Simulation summary

1. VReO6 (R3): r2SCAN+rVV10 magnetic moment 0.00 μB/atom
2. Nb2Ca6S11 (P-3): r²SCAN magnetic moment 0.00 μB/atom
3. PaP2 (P4/nmm): r²SCAN magnetic moment 0.00 μB/atom
4. Ga4InCo5 (P4/mmm): r²SCAN magnetic moment 0.00 μB/atom
5. Bi2SrSe2S2 (R-3m): HSE06+D3 magnetic moment 0.00 μB/atom
6. NaMnSnO4 (Pnma): r2SCAN+U+rVV10 magnetic moment 0.00 μB/atom
7. KNb(CN)4 (P422): GGA-PBEsol magnetic moment 0.00 μB/atom
8. Be2MnI6 (Ibam): r2SCAN+U+rVV10 magnetic moment 0.00 μB/atom